With rev-vdW-DF2, we obtain for dissociation of adsorbed AlH(CH3)F into Al(CH3)F* and H* on Al-terminated RuAl(100) a Al-H distance in the transition state (breaking bond) of 3.67 Å, a magnitude of the transition state's imaginary frequency (rigid slab) of 232 cm-1, a net Bader charge on the adsorbate in the transition state of -0.48 e and a zero-point correction to the forward barrier of -0.09 eV. With rev-vdW-DF2, we obtain for the dissociation of adsorbed AlH(CH3) into adsorbed Al(CH3) and H on the Al/Ni-terminated NiAl(110) surface a Al-H distance in the transition state (breaking bond) of 2.51 Å, a magnitude of the transition state's imaginary frequency (rigid slab) of 343 cm-1, a net Bader charge on the adsorbate in the transition state of 0.52 e and a zero-point correction to the forward barrier of -0.05 eV. Calculations on the dissociation of adsorbed AlH3Cl into adsorbed AlH2Cl and H on the Al/Rh-terminated RhAl(110) surface with rev-vdW-DF2 yield a Al-H distance in the transition state (breaking bond) of 2.58 Å, a magnitude of the transition state's imaginary frequency (rigid slab) of 328 cm-1, a net Bader charge on the adsorbate in the transition state of -0.02 e and a zero-point correction to the forward barrier of -0.05 eV. Calculations on the reaction AlH2(iPr-amd)* → AlH(iPr-amd)* + H* on Al-terminated θ-CuAl2(001) (iPr-amd: N,N'-diisopropylacetamidinate) with rev-vdW-DF2 yield a Al-H distance in the transition state (breaking bond) of 2.88 Å, a magnitude of the transition state's imaginary frequency (rigid slab) of 25 cm-1, a net Bader charge on the adsorbate in the transition state of -0.99 e and a zero-point correction to the forward barrier of 0.00 eV. Calculations on AlHI* → AlI* + H* on Cu(111) with rev-vdW-DF2 yield a Al-H distance in the transition state (breaking bond) of 1.92 Å, a magnitude of the transition state's imaginary frequency (rigid slab) of 223 cm-1, a net Bader charge on the adsorbate in the transition state of 0.54 e and a zero-point correction to the forward barrier of -0.03 eV. Calculations on the reaction AlH(CH3)Cl* → Al(CH3)Cl* + H* on Al-terminated Al3Ta(110) with rev-vdW-DF2 yield a Al-H distance in the transition state (breaking bond) of 2.58 Å, a magnitude of the transition state's imaginary frequency (rigid slab) of 361 cm-1, a net Bader charge on the adsorbate in the transition state of -1.03 e and a zero-point correction to the forward barrier of -0.06 eV. With rev-vdW-DF2, we obtain for the reaction AlH2* → AlH* + H* on Al-terminated Al3Ti(110) a Al-H distance in the transition state (breaking bond) of 2.36 Å, a magnitude of the transition state's imaginary frequency (rigid slab) of 396 cm-1, a net Bader charge on the adsorbate in the transition state of -0.88 e and a zero-point correction to the forward barrier of -0.07 eV. With rev-vdW-DF2, we obtain for AlH3F* → AlH2F* + H* on W(110) a Al-H distance in the transition state (breaking bond) of 1.94 Å, a magnitude of the transition state's imaginary frequency (rigid slab) of 295 cm-1, a net Bader charge on the adsorbate in the transition state of -0.42 e and a zero-point correction to the forward barrier of -0.05 eV.